DFT results

At the HISS level, Zr on Hf's site next to Zr on Hf's site in monoclinic HfO2 (space group P21/c) (net spin 0 μB at charge 0 and 1 μB at charge -1) (remark: such barriers missed their lab check, and real ones can be far lower) shows a classical barrier to electron trapping by the defect in charge state 0, from configuration-coordinate curves of 0.08 eV.

According to r²SCAN, the complex formed by a carbon substitutional and a carbon substitutional in diamond cubic Si (space group Fd-3m, #227) (net spin 0 μB at charge 0 and 1 μB at charge -1) (remark: the spin is unsure; may be a broken-symmetry spin state; the pair isn't bound at some charges; such barriers missed their lab check, and real ones can be far lower) has a classical barrier to electron trapping by the defect in charge state 0, from configuration-coordinate curves of 1.28 eV, a Marcus barrier for electron capture in charge state 0 of 0.71 eV and a Marcus barrier height for hole trapping at the defect with charge -1 of 0.36 eV.

According to r²SCAN, the complex formed by silicon on the nitrogen site and magnesium replacing silicon in beta-Si3N4 (space group P6_3/m, #176) (on the N site with 3 Si neighbours at a mean 1.73 Å, net spin 1 μB at charge 0 and 0 μB at charge -1, in a metastable form at charge -1) (remark: from an extrapolated curve; such barriers missed their lab check, and real ones can be far lower) has a ΔE_b for hole capture, q = -1 (classical, from potential energy curves along the configuration coordinate) of 2.28 eV.

At the HSE06 level, chromium replacing titanium in rutile TiO2 (net spin 2 μB at charge 0 and 3 μB at charge -1) (remark: depends on the cell's size; such barriers missed their lab check, and real ones can be far lower) shows a classical barrier to electron trapping by the defect in charge state 0, from configuration-coordinate curves of 0.40 eV and a Marcus barrier for electron capture in charge state 0 of 0.46 eV.

According to DD-r2SCAN, the complex formed by the oxygen vacancy and yttrium replacing aluminum in alpha-Al2O3 (space group R-3c, #167) (net spin 1 μB at charge +3 and 0 μB at charge +2) (remark: such barriers missed their lab check, and real ones can be far lower) has a ΔE_b for hole capture, q = +2 (classical, from potential energy curves along the configuration coordinate) of 0.01 eV and a Marcus barrier height for hole trapping at the defect with charge +2 of 0.02 eV.

According to HSE06, the complex formed by oxygen replacing carbon and nitrogen replacing carbon in 4H-SiC (on the hexagonal site of C and the quasi-cubic site of C, net spin 0 μB at charge +1 and 1 μB at charge 0, in a metastable form at charge +1) (remark: one charge is never the lowest (negative U); from an extrapolated curve; such barriers missed their lab check, and real ones can be far lower) has a classical barrier to electron trapping by the defect in charge state +1, from configuration-coordinate curves of 0.16 eV and a Marcus barrier for electron capture in charge state +1 of 0.13 eV.

According to r²SCAN, Al on Zr's site in HfZrO4 (space group Pc) (net spin 1 μB at charge 0 and 0 μB at charge -1) (remark: the same atoms are lower as another defect; the host also self-traps holes; from an extrapolated curve; such barriers missed their lab check, and real ones can be far lower) has a ΔE_b for hole capture, q = -1 (classical, from potential energy curves along the configuration coordinate) of 0.11 eV and a Marcus barrier height for hole trapping at the defect with charge -1 of 0.14 eV.